Simulation summary

transition-state theory on r2SCAN+rVV10 gives the reaction Co(CO)3(NO) → Co(CO)2(NO)* + CO* at a full inhibitor layer of aniline (bound by aniline → C6H6N* + ½ H2; 5.4 per nm²), less one molecule per cell, on clean Cu(111) (1.48 nm² cell, gas at 10 Pa) (remark: not checked against measurements; the top may be a constrained point on the way into the layer; with estimated vibrations) an Arrhenius activation energy of the reaction from the adsorbed state at 250 °C of 1.16 eV, a log₁₀ of the Arrhenius prefactor for the surface reaction starting from the adsorbed state, in s⁻¹, at 250 °C of 12.5, a log10 of the rate constant from the adsorbed state in s⁻¹ at 250 °C of 1.4, a log10 of the back-reaction rate constant in s⁻¹ at 250 °C of 10.3 and a log10(r_fwd / s⁻¹) per site at 250 °C, reverse reaction neglected of -9.7.
transition-state theory on HSE06-D3(BJ)//r2SCAN+rVV10 predicts that the reaction O-H* + GaMe3 → O-GaMe2* + CH4 (GaMe3 = trimethylgallium) at a full inhibitor layer of butanethiol (bound by BuSH + OH* → C4H9S* + H2O; 3.3 per nm²) on amorphous HfO2 with 6.7 OH per nm² (1.19 nm² cell, gas at 10 Pa) (remark: not checked against measurements; one patch of a glass that a learned potential made; with estimated vibrations) has an Arrhenius activation energy of the reaction from the adsorbed state at 250 °C of 1.22 eV, a log10 of the rate constant from the adsorbed state in s⁻¹ at 250 °C of 1.4, a log10 of the back-reaction rate constant in s⁻¹ at 250 °C of -0.7, an Arrhenius-form activation energy for release of the gaseous product from the surface at 250 °C of 0.11 eV, a 250 °C desorption rate constant of the gaseous product, as log10(k/s⁻¹) of 11.5 and a log10 of the probability of reaction per gas-surface collision at 250 °C of -8.7.
transition-state theory on rev-vdW-DF2//r2SCAN+rVV10 gives the reaction Ru(tmm)(CO)3 → Ru(tmm)(CO)2* + CO* (Ru(tmm)(CO)3 = tricarbonyl(trimethylenemethane)ruthenium) at a full inhibitor layer of phenylphosphonic acid (bound by PhPO3H2 → PC6H6O3* + ½ H2; 4.5 per nm²), less one molecule per cell, on bare TiN(100) (1.78 nm² cell, gas at 10 Pa) (remark: not checked against measurements; a higher saddle may lie on the way; from a constrained structure, not a true saddle; with estimated vibrations) an Arrhenius activation energy of the reaction from the adsorbed state at 250 °C of 2.83 eV, a log10 of the rate constant from the adsorbed state in s⁻¹ at 250 °C of -16.0, a log10 of the back-reaction rate constant in s⁻¹ at 250 °C of -9.7 and a log10 of the probability of reaction per gas-surface collision at 250 °C of -30.0.
transition-state theory on r2SCAN+rVV10 gives the reaction Hf(NMe2)4 → C8H23HfN4* + H* (by C-H scission; Hf(NMe2)4 = tetrakis(dimethylamido)hafnium) at a full inhibitor layer of pentanenitrile (bound by BuCN → C5H8N* + ½ H2; 2.7 per nm²), less one molecule per cell, on bare W(110) (1.48 nm² cell, gas at 10 Pa) (remark: not checked against measurements; an unconfirmed saddle; with estimated vibrations) an Arrhenius activation energy of the reaction from the adsorbed state at 250 °C of 0.33 eV, a log₁₀ of the Arrhenius prefactor for the surface reaction starting from the adsorbed state, in s⁻¹, at 250 °C of 8.5, a log10 of the rate constant from the adsorbed state in s⁻¹ at 250 °C of 5.3 and a log10 of the probability of reaction per gas-surface collision at 250 °C of -4.7.
transition-state theory on optB88-vdW//r2SCAN+rVV10 predicts that the reaction Ru(EtCp)2 → C14H17Ru* + H* (by C-H scission; Ru(EtCp)2 = bis(ethylcyclopentadienyl)ruthenium) at a full inhibitor layer of imidazole (bound by imidazole → C3H3N2* + ½ H2; 4.4 per nm²) on clean Ru(0001) (1.57 nm² cell, gas at 10 Pa) (remark: not checked against measurements; the inhibitors move aside, over an unknown barrier; the top may be a constrained point on the way into the layer; with estimated vibrations) has an Arrhenius activation energy of the reaction from the adsorbed state at 250 °C of 1.70 eV, a log10 of the rate constant from the adsorbed state in s⁻¹ at 250 °C of -3.6, a log10 of the back-reaction rate constant in s⁻¹ at 250 °C of 9.3 and a log10 of the probability of reaction per gas-surface collision at 250 °C of -13.7.
transition-state theory on r2SCAN+rVV10 gives the reaction N-H* + Ru(tmm)(CO)3 → N-Ru(CO)3(tmm·H)* (Ru(tmm)(CO)3 = tricarbonyl(trimethylenemethane)ruthenium) on NH2-terminated α-cristobalite SiO2(101) (4.9 NH2/nm²) (1.63 nm² cell, gas at 10 Pa) (remark: this method missed its lab check on sticking probabilities; a lower path may exist; the slab has a lower form; the surface is metastable, as it has a lower form; with estimated vibrations) an Arrhenius activation energy of the reaction from the adsorbed state at 250 °C of 1.08 eV, a log₁₀ of the Arrhenius prefactor for the surface reaction starting from the adsorbed state, in s⁻¹, at 250 °C of 12.3, a log10 of the rate constant from the adsorbed state in s⁻¹ at 250 °C of 1.9, a log10 of the back-reaction rate constant in s⁻¹ at 250 °C of 5.0 and a log10(r_fwd / s⁻¹) per site at 250 °C, reverse reaction neglected of -6.4.